crystal, space group, case, theory, remark, result
gaseous triethylphosphine (PEt3), -, "P atom (bonded to 3 C), free molecule", PBEsol ΔSCF on r2SCAN+rVV10 geometries, -, "core-level P 2p3/2 binding energy (from the vacuum level, calibrated to one measured line) 135.40 eV; core-level P 2p3/2 binding-energy shift (relative to P bonded to 3 H in gaseous PH3) -1.64 eV"
gas-phase reaction Hf(MeCp)(OEt)3 → Hf(MeCp)(OEt)2 + OEt, -, -, r2SCAN-D4//PBE0-D3(BJ), not checked against measurements, bond dissociation enthalpy at 298 K 444.6 kJ/mol
reactant complex for gas-phase abstraction from ZrCl4 by CH3 to give ZrCl3 and CH3Cl, -, doublet state, ωB97X-D3(BJ), -, Zr-Cl distance (bond that the reaction breaks) 2.33 Å; Zr-Cl Mayer bond order (bond that the reaction breaks) 1.10; C-Cl distance (bond that the reaction forms) 3.30 Å; C-Cl Mayer bond order (bond that the reaction forms) 0.00
a-InGaZnO (In:Ga:Zn = 3:1:1), -, "O atom (bonded to 4 Zn at 1.96 to 2.05 Å), pristine, quenched model 4", r2SCAN with semicore states, such values missed their lab check; a learned potential made the glass, quadrupole coupling C_Q of ¹⁷O -0.81 MHz
Cp adsorbed on Si-terminated MnP-type RhSi(011) (axes b < a < c), -, -, rev-vdW-DF2, this method missed its lab check, formation energy (against CH4(g) and H2(g)) 5.00 eV
conversion of Al(CH3CH(CH2)CH3)* + H* to Al* + CH3CH(CH3)CH3* over Al3Sc(111) (Al/Sc-terminated), -, -, harmonic transition-state theory on r2SCAN+rVV10//rev-vdW-DF2, the same calculation in rev-vdW-DF2 missed its lab check on barriers, "log10 of the forward rate constant in s⁻¹ (200 °C, per site at unit coverages) -8.1; log10 of the forward rate constant in s⁻¹ (300 °C, per site at unit coverages) -4.4; log10 of the forward rate constant in s⁻¹ (400 °C, per site at unit coverages) -1.8; log10 of the backward rate constant in s⁻¹ (300 °C, per site at unit coverages) -2.4"
the reaction Al(N(CH3)2)2(Cp)* → Al(N(CH3)2)2* + (Cp)* on Al-terminated Al3Ti(110), -, -, r2SCAN+rVV10//rev-vdW-DF2, this method puts whole depositions too far uphill, reaction energy (each species adsorbed separately) -0.18 eV
amorphous HfO2 with 6.7 OH per nm², -, "tetrakis(ethylmethylamido)hafnium adsorbed on a full inhibitor layer of acetylacetone (enol) (bound by Hacac + OH* → C5H7O2* + H2O; 3.3 per nm²), 1.19 nm² cell", ωB97M-V//r2SCAN+rVV10, not checked against measurements; crowded by its periodic images; one patch of a glass that a learned potential made, molecular adsorption energy (negative if bound) -0.87 eV
MoH2(cyclo[C(CHCH3)CHCHCHCH])(EtCp) adsorbed on Mo(110), -, -, rev-vdW-DF2, this method missed its lab check, "formation energy (against Mo(s), CH4(g) and H2(g)) 9.15 eV"
BN, "F-43m, cubic", "carbon incorporated on the boron sublattice, charge 0, spin 1/2, about C3v symmetry, nucleus: C with 3 N at 1.46 Å, part of the defect and with the most spin", r2SCAN on HSE06 geometries, this charge is never the stable one, net spin on the atom (in its Voronoi cell) 0.552 electrons
a-InGaZnO (In:Ga:Zn = 1:2:1), -, "In atom (bonded to 5 O; 3.74 Å from the defect) at an O vacancy holding one H (charge -1; as H on metal; the missing O was bonded to 1 Ga and 3 Zn; nearest metals Zn at 1.7 Å, Zn at 1.8 Å, Zn at 2.3 Å, Ga at 2.8 Å and In at 3.5 Å)", HSE06 on r2SCAN geometries, "such values missed their lab check, which had only other elements; a learned potential made the glass; metals trap two of the electrons, and in HSE06 such forms are almost never as stable as charge +1", quadrupole coupling C_Q of ¹¹⁵In -160 MHz
gaseous SiH(NEt2)2, -, name: bis(diethylamido)hydridosilicon, binary-encounter-Bethe (BEB) theory on Hartree-Fock orbitals with an ωB97M-V threshold, not checked against measurements, total electron-impact ionization cross section at 8 eV 0.331 Å²; total electron-impact ionization cross section at 10 eV 0.820 Å²; total electron-impact ionization cross section at 12 eV 1.60 Å²; total electron-impact ionization cross section at 15 eV 3.77 Å²; total electron-impact ionization cross section at 20 eV 9.92 Å²; total electron-impact ionization cross section at 30 eV 19.4 Å²
TiSi2, "Fddd, orthorhombic", "titanium self-interstitial, a < b < c", PBEsol + dilute-defect thermodynamics, not checked against measurements; a host atom left its site as it relaxed, effective formation energy at low temperature (stoichiometric crystal) 4.08 eV
gas-phase ion-pair dissociation e⁻ + RhClBr → RhBr⁺ + Cl⁻ + e⁻, -, -, B2GP-PLYP-D3(BJ)//ωB97X-D3(BJ), not checked against measurements, thermochemical threshold energy at 0 K 8.13 eV
reaction of H2O2 with Si(OH)3(CH2SiH3) in water to give H2O and Si(OH)3(OCH2SiH3), -, "purely implicit solvation in pure water, undissociated molecules at 1 M", PBE0-D3(BJ)/SMD//B3LYP-D4, checked against only a few measurements, Gibbs energy of reaction at 25 °C -299.4 kJ/mol
gaseous AlH(iBu), -, name: hydrido(isobutyl)aluminium, binary-encounter-Bethe (BEB) theory on Hartree-Fock orbitals with an ωB97M-V threshold, not checked against measurements, "electron-impact ionization rate coefficient (Maxwellian electrons, kT = 2 eV) 9.4e-16 m³/s; electron-impact ionization rate coefficient (Maxwellian electrons, kT = 3 eV) 5e-15 m³/s; electron-impact ionization rate coefficient (Maxwellian electrons, kT = 5 eV) 2.5e-14 m³/s; electron-impact ionization rate coefficient (Maxwellian electrons, kT = 10 eV) 1.1e-13 m³/s"
intermediate in the aqueous cleavage of the Si-Si bond of SiH3-SiH3 (a cluster model of silicon) by water (helped by H3PO4), -, "3 further explicit waters, etchant at 1 mol/L, direct path with no adduct; at this point: with the bond broken and a new group on the center", B3LYP-D4/C-PCM, -, Si-Si distance (bond to the leaving group) 4.273 Å; Si-O distance (new bond) 1.670 Å; angle between the new bond and the bond to the leaving group 40 degrees
a-InGaZnO (In:Ga:Zn = 1:3:6), -, "O atom (bonded to 1 Ga and 3 Zn; 3.28 Å from the defect) at interstitial H (charge -1; as a hydroxyl; nearest metals Ga at 2.3 Å, Zn at 2.4 Å, Zn at 2.7 Å, Zn at 2.8 Å and In at 3.0 Å)", LAK on r2SCAN geometries, "such values missed their lab check; a learned potential made the glass; metals trap two of the electrons, and in HSE06 such forms are almost never as stable as charge +1", quadrupole coupling C_Q of ¹⁷O -1.42 MHz
α-Ti, -, "V_Ti-mediated Mo_Ti diffusion, path: the lowest for long-range travel", DFT (r2SCAN), a rival form or path lies close; the same calculation in PBEsol missed its lab check, lowest principal value of the saddle's elastic dipole less the ground state's orientation average (positive if it expands the crystal) -3.0 eV; middle principal value of the saddle's elastic dipole less the ground state's orientation average (positive if it expands the crystal) -2.9 eV; highest principal value of the saddle's elastic dipole less the ground state's orientation average (positive if it expands the crystal) 2.1 eV
in-layer C interstitial in free-standing InSe monolayer, -, -, dielectric-dependent range-separated hybrid r2SCAN, the same atoms are lower as another defect; such values missed their lab check, transition level above valence band (+1/0) 1.32 eV; transition level below conduction band (+1/0) 1.86 eV; transition level relative to the vacuum level (+1/0) -5.63 eV; transition level above valence band (0/-1) 2.12 eV; transition level below conduction band (0/-1) 1.06 eV; transition level relative to the vacuum level (0/-1) -4.82 eV
non-crystalline In-Ga oxide of metal composition In:Ga = 1:2, -, "Ga atom (with a share of the trapped electrons; neighbours O at 1.88, 1.88 and 1.92 Å; nearest metal In at 2.68 Å; 1.49 Å from the defect) at an O vacancy (charge 0; the missing O was bonded to 2 In and 2 Ga; nearest metals Ga at 1.5 Å, In at 1.9 Å, In at 2.3 Å, Ga at 2.5 Å and Ga at 3.4 Å)", LAK ΔSCF on r2SCAN geometries, not checked against measurements; a learned potential made the glass, core-level Ga 2p binding-energy shift (relative to its element's mean in the defect-free film) -0.82 eV
gas-phase ion-pair formation e⁻ + NbCl4(SMe) → NbCl4⁺ + SMe⁻ + e⁻, -, -, r2SCAN-D4//ωB97X-D3(BJ), not checked against measurements, thermochemical threshold energy at 0 K 8.10 eV
amorphous In-Ga-Zn oxide (In:Ga:Zn = 1:3:2), -, "Ga atom (neighbours O at 1.79, 1.82 and 1.83 Å; nearest metal In at 2.87 Å; 2.52 Å from the defect) with the most spin in its sphere at an O vacancy holding one H (charge 0; as H on metal; the missing O was bonded to 2 Ga and 1 Zn; nearest metals Ga at 1.9 Å, Zn at 1.9 Å, Ga at 2.5 Å, Ga at 3.2 Å and In at 3.4 Å)", HSE06 on r2SCAN geometries, not checked against measurements; a learned potential made the glass; this method's Ga and In couplings were 30 to 70% too small in two measured radicals; the isotropic part lacks core polarization; this form is never the stable one in HSE06, isotropic ⁶⁹Ga hyperfine coupling 1063 MHz; principal ⁶⁹Ga hyperfine value (smallest in size) 1006 MHz; principal ⁶⁹Ga hyperfine value (middle in size) 1009 MHz; principal ⁶⁹Ga hyperfine value (largest in size) 1174 MHz
H interstitial in 2:1:3 (In:Ga:Zn) amorphous In-Ga-Zn oxide, -, "model 5 (162 atoms/cell), Fermi level at EC, reservoir ½H2", DD-PBE0, a learned potential made the glass; not checked against measurements, "formation energy at the most stable site (charge +1) -1.04 eV; formation energy at the most stable site (charge -1, counting only the hydride at -1) 0.18 eV; formation energy at the most stable site (charge -1, as a hydroxyl beside two trapped electrons) 0.03 eV"